TiNi (P31m), +2% uniaxial strain along [0001], other dimensions held by PBEsol → magnetic moment 0.00 μB per atom
AlPS2Se2 (P1) by r²SCAN+D3(BJ) → cell volume per atom 24.0 Å^3/atom
ZnFe2RuC (P4/mmm) by r2SCAN → density of states within about 0.2 eV of the Fermi energy 0.679 states/eV per atom, spin polarization ratio near the Fermi energy -47.61 %, max. atomic spin moment m_s 2.432 μB
C20H12As4S4 (C2/c) by HSE06+D3(BJ) → E_f 0.11 eV/atom
PtRuTa2 (Cmmm) by r2SCAN → density ρ 17.03 g/cm³, mean nearest-neighbour (NN) spacing 2.729 Å, a 7.566 Å, lattice parameter b 8.128 Å, cell length c 4.173 Å, average of the 12 shortest interatomic distances from the Ta site 2.842 Å
ordered Mg0.8Zn0.2Te (R3m) by PBEsol → lowest optical phonon frequency at Γ (imaginary shown as negative) 24.94 cm^-1, one-third of the trace of the high-frequency dielectric tensor 6.259, mean long-wavelength refractive index 2.502
rock salt YN (Fm-3m) by LDA → E_f -2.34 eV/atom [expt.: formation enthalpy -299.2 kJ/mol (cubic, 298 K)]
Cs2NaP (P63/mmc) by SevenNet-0 (machine-learned potential) → E_f -0.21 eV/atom
ordered MoSSe0.5Te0.5, free-standing 2D crystal, +0.8% biaxial strain in its plane by r²SCAN+rVV10 → fraction of incident light absorbed by the unsupported film at 589 nm 7.798 %, fraction of incident light absorbed by the unsupported film at 193 nm 13.71 %
Sn2Pt5 (P4/mmm) by HSE06 → cell volume per atom 17.4 Å^3/atom
rock salt NbC by HISS → C44 215.1 GPa, Voigt-Reuss-Hill Poisson ratio ν_VRH 0.212, polycrystalline longitudinal sound velocity 9.244 km/s, speed of sound (shear waves, polycrystal) 5.587 km/s, Debye temperature from elastic constants 828.2 K [expt.: C44 150 GPa (rock salt, single crystal), Poisson's ratio 0.227, Debye temperature 742 K (from elastic constants, per gram-atom basis, average or preferred value)]
C2N4O4Se3 (C2/c) by HSE06+D3 → effective mass of electrons 2.35 m₀
HgRu2P (Cmcm) by r2SCAN → density of states within about 0.2 eV of the Fermi energy 0.734 states/eV per atom
Pb2Rh3Ba (P6/mmm), on the lattice of BaRh3Sn2 by rev-vdW-DF2 → density of states within about 0.2 eV of the Fermi energy 0.372 states/eV per atom
stannite SnZnAg2S4, at 4.5 GPa by HSE06 → calculated lowest direct band-gap energy E_dir 1.534 eV
W3B4 (Immm) by PBEsol → cell volume per atom 9.6 Å^3/atom
Ag2Sb2MnSe6 (C2/m) by PBEsol → density of states within about 0.4 eV of the Fermi energy 0.335 states/eV per atom, spin polarization ratio near the Fermi energy 45.03 %, VRH shear modulus G 20.73 GPa, Young's modulus E in the Hill approximation 55.13 GPa, max. atomic spin moment m_s 3.423 μB, Voigt-Reuss-Hill Poisson ratio ν_VRH 0.329
In2CuS4 (I-4) by MACE-MPA-0 (machine-learned potential) → B_0 17 GPa
C3H12GaN (R3m), at 6 GPa by rVV10 (remark: doubtful) → hole effective mass (harmonic mean over directions) 1.078 m₀
ordered Cd0.2Zn0.8S0.4Se0.6 (Imm2), -2% biaxial strain in the (100) plane by PBEsol+D3(BJ) → effective mass of electrons 0.13 m₀
Co2MgB2 (I4/mmm) by RPA@PBEsol (remark: doubtful: it includes the strain energy of another functional's geometry) → E_f -0.22 eV/atom
ordered ZnTe0.375Se0.625 (Cm) by rVV10 → E_f -0.46 eV/atom
Cu2ZnGeSTe3 (Cm), -1.2% biaxial strain in the (001) plane by PBEsol → density of states within about 0.2 eV of the Fermi energy 0.081 states/eV per atom, E(ε) − E(0) 1.657 meV atom⁻¹, mean in-plane stress σ_∥ (positive = tensile) -0.879 GPa
VTaCu6Te8 (P-4m2) by sX-LDA → calculated band gap 1.24 eV